Calculations on Ga<sub>7</sub>AlP<sub>2</sub>As<sub>6</sub> [R3] with DFT (PBEsol) yield a formation energy from the elements of -0.22 eV per atom.
With SevenNet-l3i5+D3(BJ) (machine-learned potential), we obtain for Pb2BrI3 [P3m1] a VRH shear modulus G of 5.36 GPa, an E<sub>Hill</sub> of 14.11 GPa, an elastic stiffness c11 of 23.28 GPa, an elastic stiffness c12 of 10.67 GPa, an elastic stiffness c13 of 8.40 GPa and an elastic stiffness c33 of 15.88 GPa.
Calculations on PbZrO3 [Amm2] with SevenNet-0 (machine-learned potential) yield a lowest ω<sub>opt</sub>(Γ) (< 0 if imaginary) of -66.85 1/cm.
Calculations on InGaAlN3 [Cc] with DFT (PBEsol) yield a minimum first-shell coordination distance d<sub>min</sub> of N of 1.890 Å and a distance from nitrogen to the furthest atom in its first coordination sphere of 2.167 Å.
With rev-vdW-DF2, we obtain for Zn2Cd3Sn3O8 [P4mm] a formation energy from the elements of -1.09 eV per atom.
With DFT (LDA), we obtain for MnFeNi<sub>2</sub> [Imm2] (+1.5% biaxial strain in the (001) plane) a net magnetization of 0.00 μ_B/atom.
Calculations on Ge2ZrTiO6 [Amm2] with DFT (r2SCAN) (remark: doubtful) yield a CBM effective mass of 1.81 mₑ.
Calculations on Ba2Mn2As2O [P63/mmc] with DFT (PBE) (remark: not the ground state) yield an electronic DOS in a window of about ±0.4 eV centered on the Fermi energy of 0.374 states/eV per atom, a spin polarization P close to the Fermi level of -19.84 % and a maximum local spin moment of 4.086 Bohr magnetons.